First-principles data

tetragonal ZrV₅Ir₂ (space group P4̄m2, No. 115); PBEsol; computed band gap 0.00 eV
monoclinic ordered MoSe₀.₅Te₁.₅ (space group P2/m, No. 10); rVV10; hole mass (harmonic mean over directions) 2.131 m_e; shear modulus (Hill average) 26.36 GPa; Young's modulus (Hill average) 65.33 GPa; Poisson's ratio (Hill average) 0.239
tetragonal Zr₄CoPd (space group P4/mcc, No. 124); PET-OMat-S (machine-learned potential); elastic constant C44 22.02 GPa; Poisson's ratio (Hill average) 0.429; longitudinal speed of sound in a polycrystal 4.263 km/s; transverse speed of sound in a polycrystal 1.503 km/s; elastic Debye temperature 189.3 K
SrMo15 (space group Cmmm), middle pair; rev-vdW-DF2 (remark: doubtful: it includes the strain energy of another functional's geometry); interaction energy of the pair (negative for attraction) 0.156 eV
orthorhombic Sc₆IrCo₅ (space group Cmmm, No. 65), (010) surface, 13.1 Å thick film; r2SCAN+rVV10; magnetic moment 0.19 μB per atom
Li2TaNbO6 (space group P4mm), Mo substituting for Nb, 1 in 4; GW (G0W0@r2SCAN); computed widest gap near the Fermi level 1.687 eV; computed gap between filled and empty levels 1.529 eV
Al3InO6 (space group Cm); r2SCAN; mean distance from In to its 4 nearest neighbours 2.119 Å; mean distance from Al to its 4 nearest neighbours 1.827 Å
orthorhombic SrTiO₃ (space group Imma, No. 74), Sb incorporated on the Ti sublattice (SbTi), 1/6 substitution; r2SCAN+rVV10; substitution energy 6.46 eV
tetragonal Ba₅Ag (space group P4/mmm, No. 123); r2SCAN; volume 54.7 Å³ per atom
monoclinic ordered AlP₀.₄As₀.₆ (space group C2, No. 5), (100) surface, 17.7 Å thick film; r2SCAN+D4; ionization energy 5.14 eV
monoclinic MgSn₃O₄ (space group C2/m, No. 12); HSEsol; computed smallest direct gap 1.712 eV
ZrTi4Ir (space group C2/m), (100) surface, 16.1 Å film; HSE06; density of states within about 0.2 eV of the Fermi level 0.511 states/eV per atom
Mn2FeB2 (space group P4/mbm); PBEsol+DMFT; largest lasting moment of a d shell in the paramagnet 0.986 μB; largest instantaneous moment of a d shell 2.127 μB; mass enhancement of the quasiparticles 2.569
VRu₃, (111) film, approximately 9 Å thick, with Ni on the outermost Ru sites; HSE06; work function 4.43 eV
Y5PdAl4 (space group P4/mmm); PET-MAD-S 1.6 (machine-learned potential); volume 23.0 Å³ per atom
monoclinic LaRhGe (space group C2/m, No. 12), (110) surface, 8.2 Å thick film; r2SCAN+SOC; surface energy 1.38 J/m²
tetragonal MoPt₂Ag (space group P4/mmm, No. 123), neutral antisite Ag on the Mo sublattice (AgMo), 32-atom supercell; r2SCAN; density of states within about 0.4 eV of the Fermi level 0.613 states/eV per atom
L12 TiIr3 (space group Pm-3m); r2SCAN; lattice constant a 3.851 Å; vs expt.: a = 3.858 Å (AuCu3 type)
tetragonal Ta₃TiVC₅ (space group I4mm, No. 107), neutral Ta vacancy (Vac_Ta) (site 3 of 3), 50-atom cell, chemical potentials of the pure elements; HSE06 (remark: doubtful: it includes the strain energy of another functional's geometry); formation energy 4.53 eV
tetragonal ordered LaGa₀.₈Al₀.₂ (space group P4/mmm, No. 123), (101) surface, 10.9 Å thick film; r2SCAN+SOC; density of states within about 0.2 eV of the Fermi level 0.694 states/eV per atom
trigonal Pt₃Pd₂Zn₄ (space group P3̄m1, No. 164), (112̄0) surface, 4.3 Å thick film; BLYP; work function 4.46 eV
orthorhombic BaAu₂P₄ (space group Fddd, No. 70), Sn incorporated on the P sublattice (SnP), 1/16 substitution; PBEsol (remark: doubtful: it relaxed to a cell whose proportions differ from the given one's by over 8%); substitution energy 1.04 eV
tetragonal Ir₃Zn (space group I4/mmm, No. 139), Ag incorporated on the Zn sublattice (AgZn), 1/8 substitution; r2SCAN; density of states within about 0.4 eV of the Fermi level 0.618 states/eV per atom
tetragonal Mg₂Sc₂Cu (space group I4/mmm, No. 139); r2SCAN; computed band gap 0.00 eV